Sc4HfTiIr6 (C2/m) by PET-OMat-S (machine-learned potential) (remark: without LO-TO splitting) → highest phonon wavenumber at q = 0 (without LO–TO splitting) 279 cm^-1
LaPtAs (I4_1md), +1.5% biaxial strain in the (110) plane by HSE (remark: without LO-TO splitting) → highest phonon wavenumber at q = 0 (without LO–TO splitting) 225 cm^-1
InSnSb2 (Cmmm) by DFT-LDA (remark: without LO-TO splitting) → highest phonon wavenumber at q = 0 (without LO–TO splitting) 135 cm^-1
GaAlAsSb (Pmm2), -1% biaxial strain in the (001) plane by r²SCAN (remark: without LO-TO splitting) → highest phonon wavenumber at q = 0 (without LO–TO splitting) 355 cm^-1
HgZn4Se2Te3 (R3m) by GGA-PBEsol (remark: without LO-TO splitting) → highest phonon wavenumber at q = 0 (without LO–TO splitting) 227 cm^-1
InAl3N2As2 (P3m1) by r²SCAN (remark: without LO-TO splitting) → highest phonon wavenumber at q = 0 (without LO–TO splitting) 688 cm^-1
LaZrBiO6 (P312) by GGA-PBEsol (remark: without LO-TO splitting) → highest phonon wavenumber at q = 0 (without LO–TO splitting) 615 cm^-1
ZnN6 (P2_1/c), +2% biaxial strain in the (001) plane, other dimensions held by r2SCAN+D3(BJ) (remark: without LO-TO splitting) → highest phonon wavenumber at q = 0 (without LO–TO splitting) 2270 cm^-1
Sn2PbSi5 (P-42m) by SevenNet-0 (machine-learned potential) (remark: without LO-TO splitting) → highest phonon wavenumber at q = 0 (without LO–TO splitting) 393 cm^-1
SnGe3S2Se2 (R3m), at 3 GPa by PET-OMAD-S (machine-learned potential) (remark: without LO-TO splitting) → highest phonon wavenumber at q = 0 (without LO–TO splitting) 250 cm^-1
LaAuO2 (R-3m), +1% biaxial strain in the (0001) plane by GGA-PBEsol (remark: without LO-TO splitting) → highest phonon wavenumber at q = 0 (without LO–TO splitting) 639 cm^-1
Hg3Zn5S5Se3 (P3m1) by Stillinger-Weber (force field) (remark: without LO-TO splitting) → highest phonon wavenumber at q = 0 (without LO–TO splitting) 449 cm^-1
C5N4 (R3c), at 0.5 GPa by HSE06+D3 (remark: without LO-TO splitting) → highest phonon wavenumber at q = 0 (without LO–TO splitting) 2451 cm^-1
ordered In0.4Ga0.6Sb (R3m) by GGA-PBEsol (remark: without LO-TO splitting) → highest phonon wavenumber at q = 0 (without LO–TO splitting) 212 cm^-1
Cs3RbAu2P2 (Pm), -1.5% biaxial strain in the (001) plane by r²SCAN (remark: without LO-TO splitting) → highest phonon wavenumber at q = 0 (without LO–TO splitting) 300 cm^-1
ordered Si0.3Ge0.7 (R3m) by Tersoff (force field) (remark: without LO-TO splitting) → highest phonon wavenumber at q = 0 (without LO–TO splitting) 495 cm^-1
TiMn2Ga (Fm-3m), +2.4% biaxial strain in the (001) plane by MACE-MPA-0 (machine-learned potential) (remark: without LO-TO splitting) → highest phonon wavenumber at q = 0 (without LO–TO splitting) 237 cm^-1
ordered VSe1.5Te0.5 (P-6m2) by rVV10 (remark: without LO-TO splitting) → highest phonon wavenumber at q = 0 (without LO–TO splitting) 310 cm^-1
NbAsS (Immm), +3% uniaxial strain along [001] by r²SCAN (remark: without LO-TO splitting) → highest phonon wavenumber at q = 0 (without LO–TO splitting) 311 cm^-1
YAgTe2 (P-3m1) by HSE (remark: without LO-TO splitting) → highest phonon wavenumber at q = 0 (without LO–TO splitting) 183 cm^-1
Cs2FCl (R-3m) by SevenNet-0 (machine-learned potential) (remark: without LO-TO splitting) → highest phonon wavenumber at q = 0 (without LO–TO splitting) 158 cm^-1
SnSeTe (P-3m1), -1.5% biaxial strain in the (0001) plane by DFT-LDA (remark: doubtful: it relaxed to a cell whose proportions differ from the given one's by over 8%; without LO-TO splitting) → highest phonon wavenumber at q = 0 (without LO–TO splitting) 224 cm^-1
NiNbTe (P3m1) by BEEF-vdW (remark: without LO-TO splitting) → highest phonon wavenumber at q = 0 (without LO–TO splitting) 213 cm^-1
In2GaAsSb2 (P3m1) by GGA-PBEsol (remark: without LO-TO splitting) → highest phonon wavenumber at q = 0 (without LO–TO splitting) 212 cm^-1